Q: What does r²SCAN give for Ga4B2Sb5P (P1, triclinic) (remark: doubtful: it includes the strain energy of another functional's geometry)?
A: The energy of formation is 0.01 eV per atom.

Task: estimate the PBE result for the L12 Fe3Ga (111) surface (Pm-3m, cubic) (4.2-Å-thick slab).
Answer: mean distance to the nearest neighbour 2.457 Å, distance between the film's outermost nuclei 2.728 Å and shortest distance between two atoms 2.400 Å

Task: estimate the PBEsol result for the CaCd3 (111) surface (Pm-3m, cubic) (7.9-Å-thick slab).
Answer: mean distance to the nearest neighbour 3.106 Å, distance between the film's outermost nuclei 5.506 Å and shortest distance between two atoms 3.066 Å

Q: What does PET-OMAD-S (machine-learned potential) give for the (11-20) surface of InGa2As2Sb (P3m1) (6.3 Å film)?
A: The surface energy is 0.53 J/m².

Task: estimate the PET-OMAD-S (machine-learned potential) result for MgAl2TiN4 (P-6m2, hexagonal).
Answer: elastic constant C44 122.7 GPa, highest zone-centre vibration of the computed cell 763.5 cm⁻¹, Poisson's ratio (Hill average) 0.298, longitudinal speed of sound in a polycrystal 9.311 km/s, transverse speed of sound in a polycrystal 4.995 km/s and elastic Debye temperature 750.9 K

Task: estimate the PBE+rVV10L result for SrInAl2Sb (P3m1).
Answer: density of states within about 0.4 eV of the Fermi level 0.309 states/eV per atom

Task: estimate the PBEsol result for CdBe3SSe3 (R3m, rhombohedral).
Answer: lattice constant a 7.496 Å and lattice constant c 9.247 Å

Q: What does WC give for a Co-for-Li substitution (Co_{Li}) in KLiTe (P4/nmm, tetragonal) (doped with 12.5% cobalt and biaxially strained by +1.5% in the (001) plane)?
A: The net spin moment of the cell is 2 μB and the largest spin moment on one atom is 1.834 μB.